Calculated properties

Compound & Symmetry & System & Theory & Remark & Result \\
\hline
orthorhombic tungsten monoboride & - & H in an interstitial position ($\mathrm{H_{i}}$) & DFT-r2SCAN & - & E$_b$ of one added H atom -1.76 eV; relaxation volume of one H interstitial 2.6 Å3; net cell magnetic moment change ΔM for one added H atom 0.00 μ_B \\
PrNiGa & P4/nmm & H in an interstitial position ($\mathrm{H_{i}}$) & DFT-r2SCAN & in a cell of 12 atoms & E$_b$ of one added H atom 0.61 eV; relaxation volume of one H interstitial 2.4 Å3 \\
NiRh & I4$_1$/amd & H in an interstitial position ($\mathrm{H_{i}}$) & DFT-r2SCAN & - & E$_b$ of one added H atom -0.10 eV; relaxation volume of one H interstitial 2.6 Å3; net cell magnetic moment change ΔM for one added H atom 0.30 μ_B; decrease in total magnetic moment on adding one H atom -0.30 μ_B \\
SrCaNi & Cmcm & H in an interstitial position ($\mathrm{H_{i}}$) & BEEF-vdW & - & E$_b$ of one added H atom 0.63 eV; relaxation volume of one H interstitial -9.5 Å3; net cell magnetic moment change ΔM for one added H atom 0.00 μ_B \\
C15 ZrZn$_2$ & Fd-3m & H in an interstitial position ($\mathrm{H_{i}}$) & DFT-r2SCAN & - & E$_b$ of one added H atom -0.03 eV; relaxation volume of one H interstitial 3.4 Å3; net cell magnetic moment change ΔM for one added H atom -0.86 μ_B \\
Ca$_3$Pd$_{15}$Bi$_2$ & P-6m2 & H in an interstitial position ($\mathrm{H_{i}}$) & DFT-r2SCAN & - & E$_b$ of one added H atom 0.79 eV; relaxation volume of one H interstitial 3.0 Å3 \\
Rh$_2$SnSb$_2$ & P6$_3$/mmc & H in an interstitial position ($\mathrm{H_{i}}$) & r2SCAN+rVV10 & - & E$_b$ of one added H atom -0.40 eV; relaxation volume of one H interstitial 7.3 Å3; net cell magnetic moment change ΔM for one added H atom 0.00 μ_B \\
chalcopyrite Ga$_{0.5}$Al$_{0.5}$P & - & H in an interstitial position ($\mathrm{H_{i}}$) & DFT-r2SCAN & - & E$_b$ of one added H atom -1.89 eV; relaxation volume of one H interstitial 9.2 Å3; net cell magnetic moment change ΔM for one added H atom 0.00 μ_B \\
huttonite (thorium orthosilicate) & - & H in an interstitial position ($\mathrm{H_{i}}$) & DFT-r2SCAN & - & E$_b$ of one added H atom -2.63 eV; relaxation volume of one H interstitial 2.2 Å3; net cell magnetic moment change ΔM for one added H atom 1 μ_B \\
Ni$_8$GaSi$_{15}$ & F-43m & H in an interstitial position ($\mathrm{H_{i}}$) & DFT-r2SCAN & - & E$_b$ of one added H atom -1.70 eV; relaxation volume of one H interstitial 4.8 Å3; net cell magnetic moment change ΔM for one added H atom 0.00 μ_B \\
ReIrSi$_2$ & Fm-3m & H in an interstitial position ($\mathrm{H_{i}}$) & DFT-r2SCAN & sensitive to the k-mesh & E$_b$ of one added H atom -1.95 eV \\
Tm6Ni3Zn2 & I4/mmm & interstitial H & DFT-r2SCAN & 4f moments left out & E$_b$ of one added H atom 1.07 eV; relaxation volume of one H interstitial 0.9 Å3; net cell magnetic moment change ΔM for one added H atom 0.00 μ_B \\